Simulation summary

cubic OSZr, temperature: 300, grain: 20; Boltzmann equation in PET-MAD, on a structure that the potential relaxed and DFT didn't; coherence fraction κC/κL at 300 K (MLIP, BTE) 2 %; 4ph share of the total scattering rate of heat-carrying phonons at 300 K (phonon BTE with an ML potential) 3 %; phonon MFP at 50% of cumulative κL at 300 K from the Boltzmann transport equation with an MLIP 30.2 nm; κl,avg (grain size 20 nm, 300 K, MLIP-BTE) 3.49 W m⁻¹ K⁻¹
Ag₂O₄SiZn [P4₁22], temperature: 300; Boltzmann equation in PET-MAD, on a structure that the potential relaxed and DFT didn't; coherence fraction κC/κL at 300 K (MLIP, BTE) 8 %; 4ph share of the total scattering rate of heat-carrying phonons at 300 K (phonon BTE with an ML potential) 18 %; phonon MFP at 50% of cumulative κL at 300 K from the Boltzmann transport equation with an MLIP 16.0 nm
K₂Ni₂PdTe₄ [Fddd], temperature: 300; Boltzmann equation in PET-OMat, on a structure that the potential relaxed and DFT didn't; coherence fraction κC/κL at 300 K (MLIP, BTE) 19 %; 4ph share of the total scattering rate of heat-carrying phonons at 300 K (phonon BTE with an ML potential) 17 %; phonon MFP at 50% of cumulative κL at 300 K from the Boltzmann transport equation with an MLIP 7.2 nm
YZnSiN3 [Cc], temperature: 300; Boltzmann equation in PET-MAD, on a structure that the potential relaxed and DFT didn't; coherence fraction κC/κL at 300 K (MLIP, BTE) 3 %; 4ph share of the total scattering rate of heat-carrying phonons at 300 K (phonon BTE with an ML potential) 4 %; phonon MFP at 50% of cumulative κL at 300 K from the Boltzmann transport equation with an MLIP 71.2 nm
CaHgMgP₂ [P3m1], temperature: 300, grain: 50; Boltzmann equation in PET-MAD, on a structure that the potential relaxed and DFT didn't; coherence fraction κC/κL at 300 K (MLIP, BTE) 5 %; 4ph share of the total scattering rate of heat-carrying phonons at 300 K (phonon BTE with an ML potential) 9 %; phonon MFP at 50% of cumulative κL at 300 K from the Boltzmann transport equation with an MLIP 27.8 nm; κl,avg (grain size 50 nm, 300 K, MLIP-BTE) 1.37 W m⁻¹ K⁻¹
Sc2GaO3(BO3) [P21/m], temperature: 300; Boltzmann equation in PET-MAD, on a structure that the potential relaxed and DFT didn't; coherence fraction κC/κL at 300 K (MLIP, BTE) 3 %; 4ph share of the total scattering rate of heat-carrying phonons at 300 K (phonon BTE with an ML potential) 4 %; phonon MFP at 50% of cumulative κL at 300 K from the Boltzmann transport equation with an MLIP 30.7 nm
CaCo₂O₄ [P2/m], temperature: 300; Boltzmann equation in PET-MAD, on a structure that the potential relaxed and DFT didn't; coherence fraction κC/κL at 300 K (MLIP, BTE) 1 %; 4ph share of the total scattering rate of heat-carrying phonons at 300 K (phonon BTE with an ML potential) 4 %; phonon MFP at 50% of cumulative κL at 300 K from the Boltzmann transport equation with an MLIP 23.9 nm
LuO₈P₂Sc [P2/c], temperature: 300; Boltzmann equation in PET-MAD, on a structure that the potential relaxed and DFT didn't; coherence fraction κC/κL at 300 K (MLIP, BTE) 5 %; 4ph share of the total scattering rate of heat-carrying phonons at 300 K (phonon BTE with an ML potential) 4 %; phonon MFP at 50% of cumulative κL at 300 K from the Boltzmann transport equation with an MLIP 40.2 nm
LaAuTe2 [Pbcm], temperature: 300; Boltzmann equation in PET-OMat, on a structure that the potential relaxed and DFT didn't; coherence fraction κC/κL at 300 K (MLIP, BTE) 20 %; 4ph share of the total scattering rate of heat-carrying phonons at 300 K (phonon BTE with an ML potential) 19 %; phonon MFP at 50% of cumulative κL at 300 K from the Boltzmann transport equation with an MLIP 4.6 nm
Be₃CrO₆ [P31m], temperature: 300; Boltzmann equation in PET-MAD, on a structure that the potential relaxed and DFT didn't; coherence fraction κC/κL at 300 K (MLIP, BTE) 5 %; 4ph share of the total scattering rate of heat-carrying phonons at 300 K (phonon BTE with an ML potential) 7 %; phonon MFP at 50% of cumulative κL at 300 K from the Boltzmann transport equation with an MLIP 30.3 nm
MoO₄Sr [I4₁/amd], temperature: 300; Boltzmann equation in PET-MAD, on a structure that the potential relaxed and DFT didn't; coherence fraction κC/κL at 300 K (MLIP, BTE) 12 %; 4ph share of the total scattering rate of heat-carrying phonons at 300 K (phonon BTE with an ML potential) 23 %; phonon MFP at 50% of cumulative κL at 300 K from the Boltzmann transport equation with an MLIP 11.4 nm
BaCl₃Na [Pnma], temperature: 300; Boltzmann equation in PET-MAD, on a structure that the potential relaxed and DFT didn't; coherence fraction κC/κL at 300 K (MLIP, BTE) 32 %; 4ph share of the total scattering rate of heat-carrying phonons at 300 K (phonon BTE with an ML potential) 13 %; phonon MFP at 50% of cumulative κL at 300 K from the Boltzmann transport equation with an MLIP 6.1 nm
AlCoLi₂O₄ [R-3m], temperature: 300; Boltzmann equation in PET-MAD, on a structure that the potential relaxed and DFT didn't; coherence fraction κC/κL at 300 K (MLIP, BTE) 3 %; 4ph share of the total scattering rate of heat-carrying phonons at 300 K (phonon BTE with an ML potential) 18 %; phonon MFP at 50% of cumulative κL at 300 K from the Boltzmann transport equation with an MLIP 15.0 nm
Rb₂Se₂Te [Cmc2₁], temperature: 300; Boltzmann equation in PET-MAD, on a structure that the potential relaxed and DFT didn't; coherence fraction κC/κL at 300 K (MLIP, BTE) 18 %; 4ph share of the total scattering rate of heat-carrying phonons at 300 K (phonon BTE with an ML potential) 14 %; phonon MFP at 50% of cumulative κL at 300 K from the Boltzmann transport equation with an MLIP 7.2 nm
BiO₄P [P3₁21], temperature: 300; Boltzmann equation in PET-MAD, on a structure that the potential relaxed and DFT didn't; coherence fraction κC/κL at 300 K (MLIP, BTE) 33 %; 4ph share of the total scattering rate of heat-carrying phonons at 300 K (phonon BTE with an ML potential) 19 %; phonon MFP at 50% of cumulative κL at 300 K from the Boltzmann transport equation with an MLIP 7.7 nm
BrFRa [P4/nmm], temperature: 300; Boltzmann equation in PET-MAD, on a structure that the potential relaxed and DFT didn't; coherence fraction κC/κL at 300 K (MLIP, BTE) 14 %; 4ph share of the total scattering rate of heat-carrying phonons at 300 K (phonon BTE with an ML potential) 26 %; phonon MFP at 50% of cumulative κL at 300 K from the Boltzmann transport equation with an MLIP 6.5 nm
As₂BaCd₂ [P-3m1], temperature: 300; Boltzmann equation in PET-MAD, on a structure that the potential relaxed and DFT didn't; coherence fraction κC/κL at 300 K (MLIP, BTE) 3 %; 4ph share of the total scattering rate of heat-carrying phonons at 300 K (phonon BTE with an ML potential) 9 %; phonon MFP at 50% of cumulative κL at 300 K from the Boltzmann transport equation with an MLIP 40.8 nm
B₂LiO₈Sc₃ [C2/m], temperature: 300; Boltzmann equation in PET-MAD, on a structure that the potential relaxed and DFT didn't; coherence fraction κC/κL at 300 K (MLIP, BTE) 11 %; 4ph share of the total scattering rate of heat-carrying phonons at 300 K (phonon BTE with an ML potential) 14 %; phonon MFP at 50% of cumulative κL at 300 K from the Boltzmann transport equation with an MLIP 12.9 nm
La₃PSe₃ [Pm-3m], temperature: 300; Boltzmann equation in PET-MAD, on a structure that the potential relaxed and DFT didn't; coherence fraction κC/κL at 300 K (MLIP, BTE) 3 %; 4ph share of the total scattering rate of heat-carrying phonons at 300 K (phonon BTE with an ML potential) 9 %; phonon MFP at 50% of cumulative κL at 300 K from the Boltzmann transport equation with an MLIP 41.0 nm
AlC₂YZn [P3m1], temperature: 300; Boltzmann equation in PET-MAD, on a structure that the potential relaxed and DFT didn't; coherence fraction κC/κL at 300 K (MLIP, BTE) 1 %; 4ph share of the total scattering rate of heat-carrying phonons at 300 K (phonon BTE with an ML potential) 4 %; phonon MFP at 50% of cumulative κL at 300 K from the Boltzmann transport equation with an MLIP 77.0 nm